Simulation summary

Crystal; Space group; Case; Theory; Remark; Result
hydroxylated α-cristobalite SiO2(101) (single silanols, 4.9 OH/nm²); -; band of the antisymmetric C-H stretch of CH3 bonded to C (6 modes per cell) at the reacting site after the step O-H* + Hf(OEt)4 → O-Hf(OEt)3* + EtOH, computational cell 1.6 nm² in area; r²SCAN+rVV10; "not checked against measurements; the product may have lower forms"; out-of-plane IR intensity per cell 53 km/mol
HfO2 (polar orthorhombic Pca2₁) doped with La on 6.25% of the cation sublattice and charge-balanced by vacancies on 1.56% of O sites; -; epitaxially strained to the (111) plane of the polar phase at 0% biaxial strain, in its own lowest-energy orientation, single Hf30La2O63 SQS; LDA; not checked against measurements; "short lattice constant of the pseudocubic cell 5.004 angstrom; intermediate pseudocubic lattice parameter 5.048 angstrom; maximum pseudocubic lattice parameter 5.207 angstrom"
protonolysis reaction Ta(OH)2Br3(g) + H2O(g) → Ta(OH)3Br2(g) + HBr(g); -; -; r²SCAN-D4//ωB97X-D3(BJ); the same calculation in ωB97M-V missed its lab check on transition metals' reaction enthalpies; enthalpy change of the reaction at 298 K -2.1 kJ/mol
GaSb; F-43m; under a constant hydrostatic pressure of 4 GPa, in tension along [100], other stresses relaxed, stress and strain counted from the hydrostatic state; PBEsol; -; "true stress at 26.2% tensile strain 12.6 GPa; true stress at 27.5% tensile strain 11.8 GPa"
the aqueous cleavage of the Ge-Ge bond of GeH(GeH3)(OH)-GeH3 (a cluster model of germanium) by F⁻ with NH4⁺; -; 3 further explicit waters, etchant at 1 mol/L, its parts already together, direct path with no adduct; ωB97M-V/C-PCM//B3LYP-D4; "this method missed its lab check; the change with temperature is unreliable; ωB97M-V's barriers for Ge and SiGe are far above those from measured etch rates"; lg(k/s⁻¹) per bond from Eyring theory at 80 °C and c(preassociated etchant) = 1 mol/L -7.4
hexagonal germanium nitride (Ge3N4); P63/m; isostructural with β-Si3N4, [10-10] tensile strain under uniaxial stress conditions; r²SCAN; past the peak, where the crystal may have given way; Ge-N bond length (most elongated bond of this type) under a tensile strain of 23.1% 2.192 angstrom
amorphous Ga-Zn oxide (Ga:Zn = 1:2); -; "Ga atom (bonded to 4 O; 3.76 Å from the defect) at interstitial H (charge -1; as a hydroxyl; nearest metals Zn at 2.4 Å, Zn at 2.4 Å, Zn at 2.7 Å, Zn at 2.9 Å and Ga at 3.3 Å)"; HSE06 on r²SCAN geometries; "such values missed their lab check; a learned potential made the glass; metals trap two of the electrons, and in HSE06 such forms are almost never as stable as charge +1; includes a lasting rearrangement of the glass"; quadrupole interaction constant C_Q of the ⁷¹Ga nucleus 9.8 MHz
hexagonal boron nitride; -; C_B-C_B complex, at the measured lattice, charge +1, spin 1/2, about C2v symmetry, nucleus: B with 3 N at 1.42 to 1.52 Å, 2.49 Å from the atom with the most spin; r²SCAN on HSE06 geometries; in a test radical the isotropic part was over 25% off the all-electron value; "isotropic hyperfine parameter a for ¹¹B 2.42 MHz; axial part b of the boron-11 hyperfine tensor (where A∥ = a + 2b) -0.25 MHz"
diamond-cubic germanium; -; Ga_Ge-V_Ge complex, global-minimum configuration found for each charge state; HSE06; the spin is unsure; "acceptor ionization energy (0/−) 0.14 eV; pressure coefficient of the (0/-1) transition level relative to the valence band maximum -2 meV/GPa; d[EC − ε(0/-1)]/dP 53 meV/GPa"
amorphous Ta72N18O10; -; melt-quenched; PBEsol; a learned potential made the glass; g(EF) 0.55 states/(eV atom)
hexagonal tantalum nitride (TaN); P-62m; point defect Pt_N; PBEsol on r²SCAN geometries; "not checked against measurements; may not be converged with the cell's size"; Pt impurity formation energy, referenced to bulk Pt and N2 7.80 eV
cleavage of one H atom from adsorbed SiH2Br2 to form SiHBr2* and H* on the Sc/Si termination of ScSi(010) (axes chosen so that c < a < b); -; -; rev-vdW-DF2; "this method missed its lab check; an adsorbate has partly split; it probably has a faster way to split; further bonds break past the saddle; the top lies below the separated reactants or products"; forward activation barrier from the adsorbed reactant 0.58 eV